amorphous SiO2 with 4.1 OH per nm², reaction O-H* + O-B(OiPr)2* → (O)2B(OiPr)* + iPrOH (later ligand exchange; following O-H* + B(OiPr)3 → O-B(OiPr)2* + iPrOH; the grafted B is bonded to one O of the surface), 1.45 nm² cell; HSE06-D3(BJ)//r²SCAN+rVV10 with a ωB97M-V cluster correction (remark: r2SCAN+rVV10 missed its lab check on barriers; one patch of a glass that a learned potential made); E_a 1.09 eV; reverse activation energy relative to the adsorbed products 0.46 eV; overall ΔE‡ including the desorption step (greatest rise from any state to any that follows it) 1.09 eV
otherwise hydrogen-terminated Ge(001) 2x1 surface, reaction SiHCl3(g) → SiHCl2* + Cl* (dissociative adsorption; SiHCl2 goes to the Ge atom and Cl to the Ga atom) at the two atoms of one dimer (bare Ge and bare Ga), cell cross-section 2.56 nm² parallel to the surface; HSE06-D3(BJ)//r²SCAN+rVV10 with a ωB97M-V cluster correction (remark: r2SCAN+rVV10 missed its lab check on barriers); energy barrier measured from the adsorbed state 0.87 eV; ΔE‡ measured from the infinitely separated reactants 0.21 eV; overall energy barrier (largest rise from any state to a later one) 0.87 eV
otherwise hydrogen-covered (000-1) face of 4H-SiC with bilayer steps, reaction H(g) + CH3* → CH4(g) (abstraction by a radical) at a surface Si atom at a step's edge, neighbouring Si site occupied by H, cell area 2.62 nm²; rev-vdW-DF2//r²SCAN+rVV10 (remark: r2SCAN+rVV10 missed its lab check on barriers); energy barrier measured from the adsorbed state 0.67 eV; ΔE‡ measured from the infinitely separated reactants 0.57 eV; reverse activation energy from the adsorbed products 1.95 eV; E_a,overall incl. desorption (largest energy increase from any state to a later one) 0.67 eV
otherwise bare β2(2×4)-reconstructed GaAs(001) surface, reaction AsH3(g) + Cl* → AsH2* + HCl(g) (exchange with a surface group; the molecule's H atom bonds to the surface group's Cl atom, and the rest of the molecule stays on the surface) at a surface Ga atom at the trench's edge, neighbouring As site occupied by H, cell area 2.55 nm²; RPBE//r²SCAN+rVV10 (remark: not checked against measurements); energy barrier measured from the adsorbed state 1.52 eV; ΔE‡ measured from the infinitely separated reactants 1.45 eV; reverse activation energy from the adsorbed products 0.79 eV
otherwise hydrogen-terminated Si(001) 2x1 surface, reaction Si3H8(g) → Si3H7* + H* (dissociative adsorption) at neighbouring atoms of two dimers in one row (bare Si and bare Si), cell cross-section 2.36 nm² parallel to the surface; HSE06-D3(BJ)//r²SCAN+rVV10 (remark: r2SCAN+rVV10 missed its lab check on barriers); energy barrier measured from the adsorbed state 0.19 eV; ΔE‡ measured from the infinitely separated reactants -0.70 eV; energy barrier of the reverse step 2.20 eV; overall energy barrier (largest rise from any state to a later one) 0.19 eV
otherwise hydrogen-terminated Ge(001) 2x1 surface, reaction SiH3Cl(g) → SiH3* + Cl* (dissociative adsorption; SiH3 goes to the Ge atom and Cl to the Sn atom) at neighbouring atoms of two dimers in one row (bare Ge and bare Sn), cell cross-section 2.56 nm² parallel to the surface; HSE06-D3(BJ)//r²SCAN+rVV10 with a ωB97M-V cluster correction (remark: r2SCAN+rVV10 missed its lab check on barriers); energy barrier measured from the adsorbed state 0.63 eV; ΔE‡ measured from the infinitely separated reactants 0.03 eV; energy barrier of the reverse step 1.82 eV; overall energy barrier (largest rise from any state to a later one) 0.63 eV
F-terminated m-HfO2(-111) (18.3 F nm⁻²), ligand transfer F* + Si(CH3)3(NMe2) → NMe2* + SiF(CH3)3, which hands NMe2 to a top Hf atom (originally bonded to 5 F and 3 O), simulation cell with a 1.31 nm² cross-section parallel to the surface; rev-vdW-DF2//r²SCAN+rVV10 (remark: r2SCAN+rVV10 missed its lab check on barriers; a lower path may exist; the starting site has a lower form; the surface is metastable, as it has a lower form); energy barrier from the adsorbed state 1.10 eV; relative energy of the transition state, with the separated reactants as zero 0.62 eV; reverse activation energy from the adsorbed products 0.92 eV; E_a,overall (largest rise from any state to a later one, incl. desorption) 1.10 eV
amorphous Si2N2O with 1.7 NH2, 3.4 OH and 3.4 NH per nm², etch step (*N)(*O)2Si(NH2) + HCl(g) → (*O)2SiCl(NH2) + *NH (HCl breaking the Si-N back bond), at the Si that starts bonded to O at 1.63, O at 1.64, N at 1.71 and N at 1.72 Å, whose 1.72 Å bond breaks, 1.18 nm² cell; rev-vdW-DF2//r²SCAN+rVV10 (remark: r2SCAN+rVV10 missed its lab check on barriers; a proton is already shared or passed in the adsorbed state; its edge-sharing tetrahedra may be unusually reactive; one patch of a glass that a learned potential made; one site of one small amorphous model; the surface is metastable, as it has a lower form); activation energy E_a with respect to the adsorbed reactant state 1.32 eV
β-Si3N4(0001), surface coverage 6.0 NH2 nm⁻² and 6.0 NH nm⁻², reaction N-SiH2Cl* + H → N-SiH2* + HCl (ligand's removal by a hydrogen atom; following N-H* + SiH2Cl2 → N-SiH2Cl* + HCl; the grafted Si is bonded to one NH of the surface), cell cross-section 1.50 nm² parallel to the surface; r²SCAN+rVV10 (remark: not checked against measurements; a lower path may exist); energy barrier measured from the adsorbed state 0.72 eV; ΔE‡ measured from the infinitely separated reactants 0.53 eV; reverse activation energy from the adsorbed products 0.30 eV; E_a,overall incl. desorption (largest energy increase from any state to a later one) 0.72 eV
F-covered RuAl(110) (1.0 F/nm² on the terrace), etch step *RuF2 + *F → RuF3(g) (the Ru is an adatom, and takes F from the terrace), simulation cell with a 1.00 nm² cross-section parallel to the surface; r²SCAN+rVV10 (remark: not checked against measurements; a higher saddle may lie on the way; r2SCAN+rVV10's magnetism here may be an artefact); E_a 0.95 eV; reverse activation energy from the adsorbed products 0.14 eV
clean Ta(110), reaction N2H4 → NHNH2* + H* (dissociative adsorption), cell cross-section 1.23 nm² parallel to the surface; rev-vdW-DF2//r²SCAN+rVV10 (remark: r2SCAN+rVV10 missed its lab check on barriers); energy barrier measured from the adsorbed state 0.31 eV; ΔE‡ measured from the infinitely separated reactants -1.32 eV; energy barrier of the reverse step 2.11 eV
otherwise H-covered diamond(110), reaction CH3* → CH2* + H* (decomposition of an adsorbed fragment; the group's H moves to a surface C atom that is bonded to its site) at two bonded surface atoms (C-CH3 and bare C), 1.07 nm² cell; rev-vdW-DF2//r²SCAN+rVV10 (remark: r2SCAN+rVV10 missed its lab check on barriers); E_a 1.56 eV; E_a (reverse) 1.56 eV
a-Si:H with C_H = 10 at.% (simulation cell: H12Si108), reaction Si-H + HBr → Si-Br + H2 of one molecule with one Si-H bond, at a 1.5 Å bond chosen as representative, where the Si under attack has one H neighbor at 1.50 Å and three Si at 2.33, 2.35 and 2.48 Å, and the leaving H is bound to 1 Si; rev-vdW-DF2 on r²SCAN+rVV10 geometries (remark: barely checked against measurements; a learned potential made the glass; probably about 0.2 eV too low, to judge by coupled cluster on molecules); activation barrier ΔE‡ referenced to the molecule's most stable precursor state at the bond -0.05 eV
H-Ge(111) surface with each top Ge atom singly terminated, etch step (*Ge)GeH3 → *GeH + GeH2(g) (GeH2 leaving; once the site has reacted with 2 H2), computational cell spanning 1.25 nm² in the surface plane; RPBE//r²SCAN+rVV10 (remark: r2SCAN+rVV10 missed its lab check on barriers; a lower path may exist; the saddle covers only part of the step); E_a 1.36 eV; effective activation energy E_a,eff (largest rise from any state to any subsequent state, desorption included) 1.36 eV
tungsten (110) surface with half a monolayer of oxygen adsorbed in three-fold hollows in a (2×1) pattern, reaction N2H4 → NHNH2* + H* (dissociative adsorption), cell cross-section 1.13 nm² parallel to the surface; RPBE//r²SCAN+rVV10 (remark: r2SCAN+rVV10 missed its lab check on barriers); energy barrier measured from the adsorbed state 0.53 eV; ΔE‡ measured from the infinitely separated reactants 0.00 eV; energy barrier of the reverse step 0.34 eV
Si0.5Ge0.5(100), with OH on each dimer's Si and H on its Ge, on alternate sides of the row, etch step (*GeH)(*Si)2Si(OH) + HCl(g) → (*GeH)(*Si)SiCl(OH) + *SiH (HCl breaking the Si-Si back bond), at a site where one Si atom starts bonded to O at 1.66, Si at 2.35, Si at 2.37, Ge at 2.47 Å, 1.22 nm² cell; HSE06-D3(BJ)//r²SCAN+rVV10 (remark: r2SCAN+rVV10 missed its lab check on barriers; a lower path may exist; one random arrangement of the alloy); energy barrier from the adsorbed state 1.61 eV; relative energy of the transition state, with the separated reactants as zero 1.11 eV; E_b,rev 1.70 eV